First-principles data

Calculations on B impurity at the Σ9 (221)[1-10] symmetric tilt grain boundary in face-centered cubic Ir (one solute per 0.89 nm² of boundary area) with RPBE (remark: the same calculation in r2SCAN missed its lab check) yield an energy change on moving the solute from an interstitial site in bulk Ir to the most stable segregation site of -1.55 eV.